{"compound": "Cr4AgZnO8", "space_group": "F-43m", "method": "DFT (r2SCAN)", "E_f [eV/atom]": -2.01}
{"compound": "TeOBr4", "space_group": "I4/m, #87", "method": "optPBE-vdW", "E_f [eV/atom]": -0.47}
{"compound": "LaCoPtSi2", "space_group": "P4/nmm", "method": "r2SCAN+rVV10", "E_f [eV/atom]": -0.91}
{"compound": "ScLiO2", "space_group": "P63/mmc", "method": "AM05", "E_f [eV/atom]": -2.91}
{"compound": "wurtzite HgS", "space_group": "P63mc", "measured": "HgS (α (cinnabar), P3121): formation enthalpy -58.2 kJ/mol (298 K)", "method": "r2SCAN+D3(BJ)", "E_f [eV/atom]": -0.23}
{"compound": "Hf2Co3NiSi4", "space_group": "C222, #21", "method": "MS1", "remark": "doubtful: it includes the strain energy of another functional's geometry", "E_f [eV/atom]": -0.66}
{"compound": "NiIrPt4Al8", "space_group": "P2/m, #10", "method": "SCAN", "remark": "doubtful: it includes the strain energy of another functional's geometry", "E_f [eV/atom]": -1.20}
{"compound": "K3Rb3H4Br2", "space_group": "C2, #5", "method": "vdW-DF2", "E_f [eV/atom]": -0.88}
{"compound": "AuNbS3", "space_group": "P2_1/m, #11", "method": "DFT-LDA", "remark": "doubtful: it includes the strain energy of another functional's geometry", "E_f [eV/atom]": -0.71}
{"compound": "Sr7Bi3O2", "space_group": "I4/mmm, #139", "method": "TM", "remark": "doubtful: it includes the strain energy of another functional's geometry", "E_f [eV/atom]": -1.55}
{"compound": "PbZrTi2O7", "space_group": "P2_1/m, #11", "method": "DFT (r2SCAN)", "remark": "doubtful: two programs disagree under PBEsol", "E_f [eV/atom]": -3.10}
{"compound": "CAtN", "space_group": "R3m", "method": "r2SCAN+D3(BJ)+SOC", "E_f [eV/atom]": 0.57}
{"compound": "Y3PdNiCuIn3", "space_group": "P-6", "method": "DFT (PBEsol)", "E_f [eV/atom]": -0.63}
{"compound": "Sr2Se3", "space_group": "P-1, #2", "method": "PET-OMAD-S (machine-learned potential)", "E_f [eV/atom]": -1.57}
{"compound": "Hf4VCrN4", "space_group": "Cm", "method": "DFT (r2SCAN)", "E_f [eV/atom]": -1.42}
{"compound": "Zr2IrCo", "space_group": "R-3m, #166", "method": "PET-OMat-S (machine-learned potential)", "E_f [eV/atom]": -0.59}
{"compound": "SrIn2SnO6", "space_group": "R-3, #148", "method": "hybrid DFT (HSE06)", "E_f [eV/atom]": -1.95}
{"compound": "TiGa2F8", "space_group": "C2/m, #12", "method": "hybrid DFT (HSE06)", "E_f [eV/atom]": -2.93}
{"compound": "BeZn2Te2Se", "space_group": "Cm, #8", "method": "PET-MAD-S 1.6 (machine-learned potential)", "E_f [eV/atom]": -0.61}
{"compound": "Ta5TiGa2C2", "space_group": "Amm2, #38", "method": "r2SCAN+SOC", "E_f [eV/atom]": -0.63}
{"compound": "Li2Ba2PBi", "space_group": "P-6m2, #187", "method": "DFT (r2SCAN)", "E_f [eV/atom]": -1.04}
{"compound": "Cs2La2OSe3", "space_group": "P3m1, #156", "method": "SevenNet-l3i5 (machine-learned potential)", "E_f [eV/atom]": -1.92}
{"compound": "BaNiGe2", "space_group": "R-3m, #166", "method": "DFT (PBEsol)", "E_f [eV/atom]": -0.53}
{"compound": "Zn5CuSiO8", "space_group": "Immm", "method": "r2SCAN+D3(BJ)", "remark": "doubtful: it includes the strain energy of another functional's geometry", "E_f [eV/atom]": -1.73}
{"compound": "In5Al3P4Sb4", "space_group": "R3m, #160", "method": "r2SCAN+D3(BJ)-ATM+SOC", "E_f [eV/atom]": -0.28}
{"compound": "Au4SnGeSb2", "space_group": "Imma", "system": "Imma order with 62% unlike pairs", "method": "mBEEF", "remark": "doubtful: it includes the strain energy of another functional's geometry", "E_f [eV/atom]": -0.13}
{"compound": "LuMgSn2", "space_group": "P4/nmm", "method": "r2SCAN+D3(BJ)", "remark": "doubtful: it includes the strain energy of another functional's geometry", "E_f [eV/atom]": -0.46}
{"compound": "Co5O8", "space_group": "F-43m, #216", "method": "r2SCAN+rVV10", "E_f [eV/atom]": -1.27}
{"compound": "TaRu3", "space_group": "Pm-3m, #221", "method": "PBEsol+SOC", "E_f [eV/atom]": -0.18}
{"compound": "AgAuS", "space_group": "P1", "system": "P1 order with 62% unlike pairs", "method": "r2SCAN+D3(BJ)", "E_f [eV/atom]": -0.11}
{"compound": "Ca2Zr2S3O3", "space_group": "Fmm2, #42", "method": "DFT (PBEsol)", "E_f [eV/atom]": -2.54}
{"compound": "Ti7Pb", "space_group": "I4/mmm", "method": "PET-MAD-S 1.6 (machine-learned potential)", "E_f [eV/atom]": -0.04}